{"compound": "SSeTeZn₃", "space_group": "P3m1, No. 156", "system": "neutral Te vacancy, 24-atom simulation cell, with respect to the elemental phases", "method": "SevenNet-l3i5 (machine-learned potential)", "ΔEf [eV]": 2.60}
{"compound": "B₅NP₄", "space_group": "Cm, No. 8", "system": "neutral B vacancy (site 1 of 5), 30-atom simulation cell, with respect to the elemental phases", "method": "PBE+D3(BJ)", "remark": "doubtful: it includes the strain energy of another functional's geometry", "ΔEf [eV]": 3.61}